[PET-OMAD-S (machine-learned potential)] Sr2SeO [P4/mmm] (remark: doubtful: the cell and its end members may not have kept one structure): mixing energy relative to SrO and SrSe in the Fm-3m structure = 358.5 meV/atom
[PET-OMAD-S (machine-learned potential)] Sr4SeO3 [Pm-3m] (remark: doubtful: the cell and its end members may not have kept one structure): mixing energy relative to SrO and SrSe in the Fm-3m structure = 332.4 meV/atom